First-principles data

According to HSE06 ΔSCF on r²SCAN geometries, the Zr-Zr pair (Zr(Hf)–Zr(Hf)) in monoclinic hafnium(IV) oxide (charge 0, atom: Zr with 7 O at 2.05 to 2.26 Å, part of the defect) (remark: such values missed their lab check, which had only other elements) has a Zr 3d core-level binding energy shift relative to substitutional Zr on the Hf site in charge state 0 of 0.00 eV. At the r²SCAN ΔSCF on HSE06 geometries level, a Zr atom (bonded to 5 O at 1.98 to 2.14 Å; 2.2 Å from the defect's centre; 1.0 Å into the amorphous ZrO2 from the interface) at an O vacancy (charge +2; 0.1 Å into the amorphous Al2O3 from the interface) in a stack of amorphous ZrO2 on amorphous Al2O3 (remark: atoms' shifts narrowly missed their lab check; one small model of the interface; includes a wider rearrangement of the stack; atoms move off their sites; the defect has rebonded away from its first site) shows a change in the same atom's Zr 3d binding energy on introducing the defect of 0.51 eV. At the PBEsol ΔSCF on HSE06 geometries level, a Zr atom (bonded to 1 H at 2.02 Å and 6 O at 2.15 to 2.33 Å; bonded to the added H; 1.5 Å into the orthorhombic Hf0.5Zr0.5O2 from the interface) at an O vacancy with added H (charge 0; spin moment 1 μB; 0.7 Å into the orthorhombic Hf0.5Zr0.5O2 from the interface) in a stack of o-Hf0.5Zr0.5O2(100) on a-SiO2 (remark: atoms' shifts narrowly missed their lab check; one small model of the interface; the alloy is an ordered stand-in; the mean of any spin-split line) shows a change in the same atom's Zr 3d binding energy on introducing the defect of -1.04 eV. At the r²SCAN ΔSCF level, Ta on Hf's site next to a vacancy of O in HfZrO4 [Pc] (polar orthorhombic phase, Hf and Zr in alternate (001) planes, charge -3, on the O site with 2 Zr at 2.04 to 2.16 Å and 1 Hf at 2.13 Å, atom: Zr with 6 O at 2.20 to 2.48 Å and 1 Ta at 2.79 Å, 1.8 Å from the defect) (remark: such values missed their lab check, which had only other elements; less sure, as charge may have moved towards the hole) shows a Zr 3d binding energy shift with respect to the pristine bulk of -2.83 eV and a core-hole screening component of the zirconium 3d XPS chemical shift vs. the defect-free crystal of -1.18 eV. According to PBEsol ΔSCF on r²SCAN geometries, the Zr-Zr pair (Zr(Al)–Zr(Al)) in sapphire (aluminum(III) oxide) (charge -2, atom: Zr with 6 O at 2.11 to 2.27 Å and 1 Zr at 2.49 Å, part of the defect) (remark: such values missed their lab check, which had only other elements) has a Zr 3d core-level binding energy shift relative to substitutional Zr on the Al site in charge state +1 of -6.36 eV. According to LAK ΔSCF on r²SCAN geometries, a Zr atom (bonded to 4 O at 2.02 to 2.17 Å and 1 N at 2.22 Å; 2.0 Å from the defect's centre; 2.3 Å into the monoclinic ZrO2(010) from the electrode's outer plane) at an O vacancy (2.0 Å into the monoclinic ZrO2(010) from the electrode's outer plane) in a stack of monoclinic ZrO2(010) between TiN(001) electrodes (remark: atoms' shifts narrowly missed their lab check; one small model of the interface; the stack has a lower, rebuilt form; the stack's own moments are left out; without the defect, a final state screened by an electron from the metal, up to 1 eV under the poorly screened one; a final state screened by an electron from the metal, up to 1 eV under the poorly screened one) has a change in the same atom's Zr 3d binding energy on introducing the defect of -0.32 eV. According to HSE06 ΔSCF on r²SCAN geometries, the N-Zr pair (N(i)–Zr(Al)) in wurtzite aluminium nitride [P63mc, No. 186] (charge -2, atom: Zr with 6 N at 2.09 to 2.94 Å, part of the defect) (remark: such values missed their lab check, which had only other elements) has a Zr 3d core-level binding energy shift relative to substitutional Zr on the Al site in charge state +1 of -2.41 eV. According to HSE06 ΔSCF, a Zr atom (bonded to 7 O at 1.96 to 2.46 Å; 2.7 Å from the defect's centre; 0.9 Å into the amorphous ZrO2 from the interface) at an O vacancy (charge +2; 2.8 Å into the amorphous ZrO2 from the interface) in a stack of a-ZrO2/a-SiO2 stack (remark: atoms' shifts narrowly missed their lab check; one small model of the interface; includes a wider rearrangement of the stack; atoms move off their sites) has a ΔBE(Zr 3d) vs. the interior mean of defect-free amorphous ZrO2 of 0.90 eV. According to r²SCAN ΔSCF, Zr on Ga's site next to interstitial O in beta-Ga2O3 [C2/m] (charge -1, on the Ga site with 6 O at 1.94 to 2.07 Å, atom: Zr with 7 O at 2.04 to 2.33 Å, part of the defect) (remark: such values missed their lab check, which had only other elements) has a Zr 3d core-level binding energy shift relative to substitutional Zr on the Ga site in charge state +1 of -1.64 eV, an initial-state Zr 3d binding-energy shift with respect to the Zr_Ga defect with charge +1 of -1.55 eV and a final-state contribution to the Zr 3d core-level shift relative to Zr on the Ga site in charge state +1 of -0.09 eV. At the PBEsol ΔSCF on r²SCAN geometries level, a Zr atom (bonded to 8 O at 2.01 to 2.44 Å; bonded to the added O; 2.8 Å into the orthorhombic Hf0.5Zr0.5O2 from the electrode's outer plane that the polarization points away from) at interstitial O (1.5 Å into the orthorhombic Hf0.5Zr0.5O2 from the electrode's outer plane that the polarization points away from) in a stack of orthorhombic Hf0.5Zr0.5O2 capacitor with TiN(111) electrodes and an excess of 5.6 oxygen atoms per nm² (remark: atoms' shifts narrowly missed their lab check; one small model of the interface; the oxide has a head-to-head domain wall; includes a wider rearrangement of the stack; atoms move off their sites; without the defect, a final state screened by an electron from the metal, up to 1 eV under the poorly screened one; a final state screened by an electron from the metal, up to 1 eV under the poorly screened one) shows a change in the same atom's Zr 3d binding energy on introducing the defect of -0.21 eV, an initial-state contribution to the Zr 3d core-level shift relative to the same atom without the defect of -0.41 eV and a final-state contribution to the Zr 3d core-level shift relative to the same atom without the defect of 0.20 eV.